Computed values

| Crystal | Symmetry | System | Functional | Remark | Result |
|---|---|---|---|---|---|
| decomposition step of surface-bound cyclic C(CH)CHCHCHCH to cyclic C(C)CHCHCHCH plus adsorbed H on Ru(0001) | - | - | harmonic transition-state theory on optB88-vdW//rev-vdW-DF2 | the same calculation in rev-vdW-DF2 missed its lab check on barriers | base-10 logarithm of the forward reaction rate constant in s⁻¹ at 200 °C 9.7; base-10 logarithm of the forward reaction rate constant in s⁻¹ at 300 °C 10.3; base-10 logarithm of the forward reaction rate constant in s⁻¹ at 400 °C 10.8; log10 of the reverse rate constant in s⁻¹ at 300 °C, per site at unit coverages 7.8 |
| the gas-phase reaction Ti(CH3)2Cp2 → Ti(CH2)Cp2 + CH4 | - | - | ωB97M-V//PBE0-D3(BJ) | not checked against measurements | enthalpy of reaction at 298 K 89.6 kJ mol⁻¹ |
| yttrium-doped wurtzite GaN (33.3% of cation sites) | - | uniform switching path through layered-hexagonal, (0001) film, ε_biax = 0%, one quasirandom Ga32Y16N48 cell | DFT (LDA) | not checked against measurements | transition-state energy for polarization switching, relative to the initial polar state 321.8 meV per formula unit; relative energy of the reversed state (initial state = 0, dopants not redistributed) 0.1 meV per formula unit |
| bare Co(0001) | - | C atom (in C4H10Al; bonded to 2 H, C and Al; C-C 1.53 Å, C-Al 2.03 Å) of reacted AlEt3 (split into C4H10Al (on Co) and C2H5 (on Co)), coverage 1.19 per nm² | r2SCAN+rVV10 | other products may be lower | minimum C–H bond length 1.10 Å; maximum C–H bond length 1.11 Å; height h above the top non-H atom of the adsorbate-free slab 2.7 Å |
| cubic Si | #227 | Ge_Si at the ISF on the (111) plane, net charge 0, measured from its energy on the bulk site | PBEsol on rescaled r2SCAN geometries (VASP) | not checked against measurements | site energy at 0.4 Å from the fault center (hexagonal stacking) -0.007 eV; site energy at 2.8 Å from the fault center (hexagonal stacking) -0.011 eV |
| Hf0.5Zr0.5O2 in the polar orthorhombic Pca2_1 phase | - | (001)-oriented film at +1% epitaxial strain, biaxial, one Hf16Zr16O64 special quasirandom structure, uniform switching through the t-phase | r2SCAN+rVV10 | this method missed its lab check; real films switch at far lower fields | forward intrinsic coercive field (maximum-slope estimate from the switching path) 13.9 MV/cm; ideal coercive field from the steepest point of the switching energy profile, backward 13.8 MV/cm |
| HI on Al-terminated γ-TiAl(110) | - | - | r2SCAN+rVV10//rev-vdW-DF2 | the same calculation in rev-vdW-DF2 missed its lab check; the slab's lower magnetic state isn't used | binding energy to the surface (negative if bound) -0.27 eV |
| NiSi2 | Fm-3m | antisite disorder, long-range order parameter 0.89, where 1 is ordered and 0 random | r2SCAN on PBEsol geometries | - | estimated relative weight of Ni states in the Fermi-level PDOS 65 %; estimated relative weight of Si states in the Fermi-level PDOS 35 % |